Computed values

formula; symmetry; system; method; remark; result
monoclinic zirconia; -; nearest-neighbor Y_Zr–F_O pair, global-minimum configuration found for each charge state; DD-r2SCAN; not checked against measurements; "lowest principal value of the force dipole tensor at defect charge q = 0 (positive when it dilates the crystal) 4.8 eV; middle principal value of the elastic dipole tensor Pij at q = 0 (positive = expands the crystal) 7.9 eV; highest principal component of the elastic dipole tensor, P_max (charge state 0, positive for expansion of the host) 11.6 eV"
CH3 adsorbed on Al/Co-terminated CoAl(110) precovered with 6.6 CO per nm²; -; 0.91 nm² cell; r2SCAN+rVV10//rev-vdW-DF2; "the same calculation in rev-vdW-DF2 missed its lab check on clean surfaces; the slab's lower magnetic state isn't used"; "E_ads (negative if bound) -2.05 eV; ΔΔE_ads vs. clean surface (positive = weaker binding) 0.27 eV"
ditungsten carbide; P-31m, #162; vacancy-assisted germanium migration, replacing tungsten, with a tungsten-site vacancy as its partner; PBEsol on r2SCAN geometries; not checked against measurements; impurity–vacancy binding energy (positive if attractive) 1.29 eV
silicon carbodiimide nitride; Aea2, #41; point defect Pd_C; r2SCAN with HSE06 band edges; -; "E_ZPL (electron capture, initial charge 0) 3.07 eV; Franck-Condon shift dFC for capture of an electron by a center of charge 0 0.91 eV; average phonon energy for electron capture in charge state 0 75 meV; configuration-coordinate crossing-point barrier for electron capture by the 0 charge state 1.28 eV; free-to-bound emission linewidth at room temperature (electron capture in charge state 0) 0.65 eV"
outward diffusion of C at the ferromagnetic Co(0001) surface; -; 2.1 C atoms/nm², from its most stable site 2.15 to 4.3 Å deep to that up to 2.15 Å deep; RPBE + harmonic transition-state theory on rescaled rev-vdW-DF2 geometries and vibrations; "the same calculation in rev-vdW-DF2 missed its lab check; a lower route may have been missed"; "log₁₀[k(200 °C)/s⁻¹] -5.4; log₁₀[k(300 °C)/s⁻¹] -2.2; log₁₀[k(400 °C)/s⁻¹] 0.1"
Ta(NtBu)(NEt2)3 adsorbed on bare Ti(0001); -; molecular adsorption, coverage 0.64 nm⁻²; r2SCAN+rVV10; "this method missed its lab check; the slab's magnetism is unchecked; the slab's magnetism is probably much exaggerated; at best metastable, as a reacted form is lower in r2SCAN+rVV10"; adsorption energy E_ads (negative = exothermic) -2.29 eV
molybdenite (molybdenum disulfide); P63/mmc, #194; nearest-neighbor H_i–Se_S pair, 2H polytype, at the measured lattice, charge -1, Cs symmetry, local vibrational mode: the 2nd highest of 3, a bend or wag of H across its bond to S; RPBE; -; mode frequency (harmonic) 723 1/cm
aqueous-phase intermediate of Si-Ge bond breaking in cluster Si(GeH3)3-GeH3 (SiGe model) by H2O, H3PO4-assisted; -; "3 further explicit waters, etchant at 1 mol/L, direct path with no adduct; at this point: with the bond broken and a new group on the center"; B3LYP-D4/C-PCM; -; "Si-Ge bond distance (bond to the leaving group) 4.366 angstrom; new Si–O bond length 1.699 angstrom; angle θ between the newly formed bond and the bond to the leaving group (LG) 42 degrees"